First-principles data

RhBO₃ in No. 167, Cuᵢ by r2SCAN, against HSE06's band edges => E_C − E_D 1.05 eV, ionization energy of the deepest defect level, measured from the nearer band edge 1.05 eV, acceptor energy level E_A measured from the top of the valence band 2.59 eV
β-FeP₄, Cᵢ by r2SCAN, against HSE06's band edges => E_C − E_D 1.16 eV, ionization energy of the deepest defect level, measured from the nearer band edge 0.57 eV
Hg₂Cd₃SeS₄ in No. 119, Sb_S by r2SCAN+rVV10, against HSE06's band edges => E_C − E_D 0.43 eV, acceptor energy level E_A measured from the top of the valence band 0.62 eV, ionization energy of the deepest defect level, measured from the nearer band edge 0.43 eV, defect PL peak position 0.44 eV, classical barrier for nonradiative carrier capture 0.26 eV
Ru₂SeS₃ in No. 4, Bi_Ru by a hydrogen-like model (on r2SCAN's band mass) (remark: a hydrogen-like estimate) => E_C − E_D 0.01 eV
Si₂ON₂ in No. 36, Liᵢ by r2SCAN, against HSE06's band edges => E_C − E_D 1.16 eV, ionization energy of the deepest defect level, measured from the nearer band edge 1.16 eV
orthorhombic CaGeO₃ perovskite, Sᵢ by r2SCAN, against HSE06's band edges => E_C − E_D 1.48 eV, ionization energy of the deepest defect level, measured from the nearer band edge 1.90 eV
AgCuHgGeTe₄ in No. 82, Hᵢ by a hydrogen-like model (on r2SCAN's band mass) (remark: a hydrogen-like estimate) => E_C − E_D 0.01 eV, ionization energy of the deepest defect level, measured from the nearer band edge 0.01 eV
alpha-Ga₄GeO₈, vanadium replacing Ge by r2SCAN, against HSE06's band edges => E_C − E_D 2.46 eV, acceptor energy level E_A measured from the top of the valence band 3.64 eV, ionization energy of the deepest defect level, measured from the nearer band edge 1.79 eV
Cu2CdGeTe2S2 in C2, interstitial Na by a hydrogen-like model (on r2SCAN's band mass) (remark: a hydrogen-like estimate) => E_C − E_D 0.01 eV, ionization energy of the deepest defect level, measured from the nearer band edge 0.01 eV
As₂Se₂S in No. 12, Liᵢ by r2SCAN+rVV10, against HSE06's band edges => E_C − E_D 0.14 eV, acceptor energy level E_A measured from the top of the valence band 0.97 eV, ionization energy of the deepest defect level, measured from the nearer band edge 0.14 eV
Ag2HgGeTeSe3 in Cm, interstitial Mg by a hydrogen-like model (on r2SCAN+rVV10's band mass) (remark: a hydrogen-like estimate) => E_C − E_D 0.01 eV, ionization energy of the deepest defect level, measured from the nearer band edge 0.02 eV
Bi₄Te₃Se₃ in No. 160, Cdᵢ by a hydrogen-like model (on r2SCAN+rVV10's band mass) (remark: a hydrogen-like estimate) => E_C − E_D 0.00 eV, ionization energy of the deepest defect level, measured from the nearer band edge 0.00 eV
niobium molybdenum oxide Nb₂MoO₈ in No. 1, Sb_Mo by r2SCAN, against HSE06's band edges => E_C − E_D 2.26 eV, acceptor energy level E_A measured from the top of the valence band 1.12 eV, ionization energy of the deepest defect level, measured from the nearer band edge 1.12 eV, defect PL peak position 0.98 eV, classical barrier for nonradiative carrier capture 0.20 eV
Sb₁₆Se₂₁S₃ in No. 2, Co_Sb by r2SCAN+rVV10, against HSE06's band edges => E_C − E_D 1.34 eV, acceptor energy level E_A measured from the top of the valence band 0.50 eV, ionization energy of the deepest defect level, measured from the nearer band edge 0.50 eV
Cu2Al2Se3S in C2, interstitial H by r2SCAN, against HSE06's band edges => E_C − E_D 1.48 eV, ionization energy of the deepest defect level, measured from the nearer band edge 0.98 eV, acceptor energy level E_A measured from the top of the valence band 0.98 eV, formation energy of interstitial H⁺ with the Fermi level at the valence band maximum 1.00 eV
Al₂CTe in No. 122, Mgᵢ by a hydrogen-like model (on r2SCAN's band mass) (remark: a hydrogen-like estimate) => E_C − E_D 0.03 eV, ionization energy of the deepest defect level, measured from the nearer band edge 0.10 eV
Cu₂HgSiTeS₃ in No. 8, Cdᵢ by r2SCAN, against HSE06's band edges => E_C − E_D 0.12 eV, ionization energy of the deepest defect level, measured from the nearer band edge 0.54 eV
Cd₂Ge₂AsP₃ in No. 5, Alᵢ by r2SCAN, against HSE06's band edges => E_C − E_D 0.39 eV, acceptor energy level E_A measured from the top of the valence band 1.22 eV, ionization energy of the deepest defect level, measured from the nearer band edge 0.61 eV
MgHgSi₂As₄ in No. 82, Nᵢ by r2SCAN, against HSE06's band edges => E_C − E_D 1.14 eV, acceptor energy level E_A measured from the top of the valence band 0.69 eV, ionization energy of the deepest defect level, measured from the nearer band edge 0.69 eV
CaSi₂B₂O₈ in No. 62, Fᵢ by r2SCAN, against HSE06's band edges => E_C − E_D 7.01 eV, acceptor energy level E_A measured from the top of the valence band 1.68 eV, ionization energy of the deepest defect level, measured from the nearer band edge 1.68 eV
Te2SeO7 in Pmn21, N on Se's site by r2SCAN+rVV10, against HSE06's band edges => E_C − E_D 2.80 eV, acceptor energy level E_A measured from the top of the valence band 1.75 eV, defect PL peak position 1.86 eV, classical barrier for nonradiative carrier capture 0.84 eV
PbZrS3 in Pnma, Ga on Zr's site by r2SCAN, against HSE06's band edges (remark: relaxed again to a volume 10% larger than its try's) => E_C − E_D 1.35 eV, ionization energy of the deepest defect level, measured from the nearer band edge 0.67 eV, gallium acceptor ionization energy 0.67 eV
Si₂BAs in No. 122, Fᵢ by r2SCAN, against HSE06's band edges => E_C − E_D 0.49 eV, acceptor energy level E_A measured from the top of the valence band 0.14 eV, ionization energy of the deepest defect level, measured from the nearer band edge 0.14 eV
MgZrO3 in R3c, Li on Mg's site by r2SCAN, against HSE06's band edges => E_C − E_D 5.45 eV, ionization energy of the deepest defect level, measured from the nearer band edge 1.17 eV, depth of the impurity acceptor level above the top of the valence band 1.17 eV
Zn₃TeS₂ in No. 9, Br_S by r2SCAN, against HSE06's band edges => E_C − E_D 0.15 eV, acceptor energy level E_A measured from the top of the valence band 2.43 eV, ionization energy of the deepest defect level, measured from the nearer band edge 0.15 eV
HfTiO4 in P-1, interstitial Na by r2SCAN, against HSE06's band edges => E_C − E_D 0.92 eV, ionization energy of the deepest defect level, measured from the nearer band edge 0.92 eV
SiSeS in No. 14, Alᵢ by r2SCAN+rVV10, against HSE06's band edges => E_C − E_D 1.66 eV, acceptor energy level E_A measured from the top of the valence band 2.04 eV, ionization energy of the deepest defect level, measured from the nearer band edge 1.66 eV
GeSi₃ in No. 115, Hᵢ by r2SCAN, against HSE06's band edges => E_C − E_D 0.35 eV, ionization energy of the deepest defect level, measured from the nearer band edge 0.35 eV, acceptor energy level E_A measured from the top of the valence band 0.58 eV, formation energy of interstitial H⁺ with the Fermi level at the valence band maximum 1.62 eV
ilmenite-type MgSnO3 in R-3, Ti on Sn's site by r2SCAN, against HSE06's band edges => E_C − E_D 3.60 eV, ionization energy of the deepest defect level, measured from the nearer band edge 0.91 eV
calcium gallium oxide Ca₂Ga₂O₅ in No. 46, Ag_Ca by r2SCAN, against HSE06's band edges => E_C − E_D 3.33 eV, acceptor energy level E_A measured from the top of the valence band 1.34 eV, ionization energy of the deepest defect level, measured from the nearer band edge 1.34 eV
ZnAlPS in R3m, Be on Al's site by r2SCAN, against HSE06's band edges => E_C − E_D 2.82 eV, ionization energy of the deepest defect level, measured from the nearer band edge 0.19 eV, acceptor energy level E_A measured from the top of the valence band 0.19 eV
CdGa4Sb4S in R3m, interstitial Al by a hydrogen-like model (on r2SCAN+rVV10's band mass) (remark: a hydrogen-like estimate) => E_C − E_D 0.01 eV, ionization energy of the deepest defect level, measured from the nearer band edge 0.01 eV